Computed values

PtPdGeSi (Pmn21), (100) surface, 5.4 Å film by PBEsol → work function 4.71 eV
TiPt, film with its surfaces parallel to the (100) planes, ~9 Å thick, outermost Pt replaced by Au by PBE → work function 4.56 eV
trigonal Hf2ZrCN2 (P-3m1, trigonal), (10-10) surface, 5.6 Å thick layer by r²SCAN → work function 3.88 eV
trigonal Co2NiSi6 (P-3m1, trigonal), (11-20) surface, 7.5 Å thick layer by r²SCAN → work function 5.09 eV
tetragonal LuNi2B2C (I4/mmm, tetragonal), (100) surface, 3.4 Å thick layer by PBEsol → work function 4.64 eV
tetragonal IrCu (P4/mmm, tetragonal), (110) surface, 15.0 Å thick layer by PBE → work function 5.21 eV
orthorhombic Pt2GeSi (Pmc2_1, orthorhombic), (010) surface, 6.1 Å thick layer by PBE → work function 4.75 eV
rock-salt MgSe (Fm-3m, cubic), (110) surface, 5.8 Å thick layer by vdW-DF → work function 4.50 eV
orthorhombic Fe3Co (Pmma, orthorhombic), (100) surface, 7.9 Å thick layer by LDA → work function 4.87 eV
GeSb2Se4, As substituting for Se (next to 3 Sb) in a sheet, under +2.4% of biaxial strain in its plane, 25% As by PBE+D2 (remark: doubtful) → work function 5.73 eV
RuIrO4 (P-421m), (100) surface, 8.9 Å film by PBEsol → work function 5.85 eV
TiSi2-type TiGe2, (001) surface, 13.1 Å thick layer by PBEsol → work function 4.13 eV
PdCrSb2, film with its surfaces parallel to the (10-10) planes, ~7 Å thick, outermost Sb replaced by As by PBE → work function 4.78 eV
trigonal RhAsI (P3m1, trigonal), freestanding sheet, 3 ML by r²SCAN (remark: doubtful) → work function 4.79 eV
tetragonal CsAgF3 (I4/mcm, tetragonal), (100) surface, 12.6 Å thick layer by r²SCAN → work function 6.39 eV
orthorhombic ZrTiC2 (Pmmn, orthorhombic), (010) surface, 9.0 Å thick layer by PBEsol → work function 4.19 eV
orthorhombic PtSi (Pnma, orthorhombic), (010) surface, 7.3 Å thick layer by PBE → work function 4.87 eV [measured: PtSi (Pnma): work function = 5.4 eV (300 K)]
orthorhombic TaW2 (Fmmm, orthorhombic), (001) surface, 20.3 Å thick layer by PBEsol → work function 4.91 eV
rhombohedral InGaTe2 (R-3m, rhombohedral), (11-20) surface, 8.5 Å thick layer by RPBE → work function 4.45 eV
beta-FeB (Pnma), (010) surface, 8.8 Å film by PBEsol → work function 4.95 eV [measured: FeB (Pnma): work function = 3.6 eV]
TaW, film with its surfaces parallel to the (100) planes, ~8 Å thick, outermost Ta replaced by V by AM05 → work function 3.64 eV
α-Ga, (100) surface, 9.1 Å thick layer by PBEsol → work function 4.45 eV [measured: Ga (Cmce): work function = 4.36 eV]
rhombohedral Bi (R-3m), (11-20) surface, 9.2 Å film by LDA → work function 4.13 eV [measured: Bi (R-3m): work function = 4.35 eV (polycrystal)]
orthorhombic Ti3Sn, (001) surface, 7.1 Å thick layer by PBE → work function 4.20 eV